Calculated properties

Crystal & Space group & System & experimental value & Functional & Result \\
\hline
tetragonal Al1 Fe7 & I4/mmm & - & - & N12 & density of states within about 0.4 eV of the Fermi energy 1.037 states/eV per atom; spin polarization P close to the Fermi level 9.28 %; largest on-site spin moment 2.209 μ_B \\
trigonal As1 Ga2 In1 Sb2 & P3m1 & - & - & GGA-PBEsol & density of states within about 0.4 eV of the Fermi energy 0.095 states/eV per atom \\
TaV2Ru & F-43m & - & - & r²SCAN & density of states within about 0.4 eV of the Fermi energy 0.748 states/eV per atom \\
tetragonal C1 Si7 & P$\bar{4}$m2 & v$_{\mathrm{Si}}$ (q = 0) defect (site 1 of 4), supercell size: 32 atoms & - & GGA-PBEsol & density of states within about 0.4 eV of the Fermi energy 0.180 states/eV per atom \\
tetragonal Al5 Ni1 Pd4 & P4/mmm & In$_{\mathrm{Al}}$ defect (site 1 of 3), 1 of 20 replaced & - & GGA-PBEsol & density of states within about 0.4 eV of the Fermi energy 0.348 states/eV per atom \\
Rh7Pt5 & C2/m & Au substituting for Pt (next to 3 Pt and 9 Rh), 10% Au & - & r²SCAN+rVV10 & density of states within about 0.4 eV of the Fermi energy 1.507 states/eV per atom \\
RhPtAg & P4/nmm & Ni substituting for Pt, 25% Ni & - & WC & density of states within about 0.4 eV of the Fermi energy 1.041 states/eV per atom \\
ε-tantalum(III) nitride & P$\bar{6}$2m & Ga$_{\mathrm{Ta}}$ defect (6-fold site), 1 of 18 replaced & - & r²SCAN+SOC & density of states within about 0.4 eV of the Fermi energy 0.131 states/eV per atom \\
tetragonal Ca2 Pt3 Rh1 Sn4 & P$\bar{4}$m2 & v$_{\mathrm{Pt}}$ (q = 0) defect (4-fold site), supercell size: 30 atoms & - & HISS & density of states within about 0.4 eV of the Fermi energy 0.334 states/eV per atom \\
orthorhombic ordered TiTa$_{0.5}$Nb$_{0.5}$C$_2$ & Pmmm & v$_{\mathrm{Ti}}$ (q = 0) defect, supercell size: 32 atoms & - & r²SCAN & density of states within about 0.4 eV of the Fermi energy 0.243 states/eV per atom \\
trigonal ordered NbMoS$_{3.5}$Se$_{0.5}$ & P3m1 & - & - & rev-vdW-DF2 & density of states within about 0.4 eV of the Fermi energy 0.375 states/eV per atom \\
cubic In1 N1 Ni3 & Pm$\bar{3}$m & P$_{\mathrm{N}}$ defect, 25% P doping & - & HSE & density of states within about 0.4 eV of the Fermi energy 0.244 states/eV per atom \\
tetragonal Au1 Ba2 Ge3 In4 & P$\bar{4}$m2 & v$_{\mathrm{Ge}}$ (q = 0) defect (4-fold site), supercell size: 30 atoms & - & HSE & density of states within about 0.4 eV of the Fermi energy 0.330 states/eV per atom \\
tetragonal Pd1 Sc2 Zr1 & P4/mmm & - & - & vdW-DF3-opt2 & density of states within about 0.4 eV of the Fermi energy 1.107 states/eV per atom \\
orthorhombic Cu1 La3 & Pnma & Co$_{\mathrm{Cu}}$ defect, 25% Co doping & - & r²SCAN & density of states within about 0.4 eV of the Fermi energy 1.144 states/eV per atom \\
L12 TaIr$_3$ & Pm$\bar{3}$m & Pd$_{\mathrm{Ir}}$ defect, 1 of 24 replaced & - & GGA-PBEsol & density of states within about 0.4 eV of the Fermi energy 0.392 states/eV per atom \\
tetragonal La4 Sb1 Te7 & P$\bar{4}$m2 & v$_{\mathrm{Te}}$ (q = 0) defect (site 3 of 5), supercell size: 24 atoms & - & GGA-PBEsol & density of states within about 0.4 eV of the Fermi energy 0.174 states/eV per atom \\
hexagonal Cu1 Mg1 Y1 & P$\bar{6}$2m & Lu$_{\mathrm{Y}}$ defect, 5.56% Lu doping & - & HSE & density of states within about 0.4 eV of the Fermi energy 0.703 states/eV per atom \\
Heusler MnCo$_2$Si & Fm$\bar{3}$m & - & ordered moment 3.57 μB (Heusler, for Mn) & MS1 & density of states within about 0.4 eV of the Fermi energy 0.300 states/eV per atom; spin polarization P close to the Fermi level 99.06 %; largest on-site spin moment 3.037 μ_B \\
1T'-WTe2 & P21/m & - & - & rVV10 & density of states within about 0.4 eV of the Fermi energy 0.286 states/eV per atom \\
La2TiIr3Si4 & P-4m2 & neutral Si vacancy (site 3 of 3), 30-atom cell & - & HSE & density of states within about 0.4 eV of the Fermi energy 0.540 states/eV per atom \\
rhombohedral Mn$_5$Al$_8$ & - & Si$_{\mathrm{Mn}}$ defect (next to 6 Al and 6 Mn), 1 of 10 replaced & - & optB88-vdW & density of states within about 0.4 eV of the Fermi energy 0.741 states/eV per atom; spin polarization P close to the Fermi level -10.98 %; total magnetization of the cell 17.88 μ_B; largest on-site spin moment 2.521 μ_B \\
tetragonal Sb2 Ta1 Ti5 & P$\bar{4}$m2 & Ti$_{\mathrm{Sb}}$ (q = 0) defect, supercell size: 32 atoms & - & GGA-PBEsol & density of states within about 0.4 eV of the Fermi energy 1.340 states/eV per atom \\
La2Cr2CSi2 & I4/mmm & - & - & GGA-PBEsol & density of states within about 0.4 eV of the Fermi energy 0.895 states/eV per atom \\
hexagonal C2 Mo3 N2 Ta1 & P$\bar{6}$m2 & Cl$_{\mathrm{C}}$ defect, 1 of 8 replaced & - & r²SCAN & density of states within about 0.4 eV of the Fermi energy 0.276 states/eV per atom \\
tetragonal iron disilicide & P4/mmm & Ni$_{\mathrm{Si}}$ defect, 1 of 16 replaced & - & DFT-LDA & density of states within about 0.4 eV of the Fermi energy 0.410 states/eV per atom \\
tetragonal Al6 Au2 Ba2 Si3 & I4mm & Cd$_{\mathrm{Al}}$ defect (next to 1 Al and 4 Au), 1 of 12 replaced & - & HSEsol & density of states within about 0.4 eV of the Fermi energy 0.274 states/eV per atom \\
Sr3Ga8 & P-1 & neutral Sr vacancy (14-fold site), 44-atom cell & - & GGA-PBEsol & density of states within about 0.4 eV of the Fermi energy 0.415 states/eV per atom \\
tetragonal Cu1 Ga1 Mn4 Se8 & I$\bar{4}$m2 & v$_{\mathrm{Se}}$ (q = 0) defect (next to 1 Cu and 3 Mn), supercell size: 28 atoms & - & HSE & density of states within about 0.4 eV of the Fermi energy 0.232 states/eV per atom; spin polarization P close to the Fermi level 94.40 %; total magnetization of the cell 33.97 μ_B; largest on-site spin moment 4.283 μ_B \\
hexagonal Ag2 Pd1 Sn1 & P$\bar{6}$m2 & - & - & HSE & density of states within about 0.4 eV of the Fermi energy 0.364 states/eV per atom \\
tetragonal Au1 Pd2 Sn1 & P4/mmm & Ga$_{\mathrm{Sn}}$ defect, 1 of 8 replaced & - & vdW-DF2 & density of states within about 0.4 eV of the Fermi energy 0.489 states/eV per atom \\
tetragonal Ag3 Au2 & I4/mmm & Cd$_{\mathrm{Ag}}$ defect (next to 8 Ag and 4 Au), 1 of 15 replaced & - & SCAN+rVV10 & density of states within about 0.4 eV of the Fermi energy 0.246 states/eV per atom \\